Calculated properties

## RhSiS [P21/c]
DFT (r2SCAN) results
mean interatomic distance between silicon and its 4 nearest neighbouring atoms: 2.377 angstrom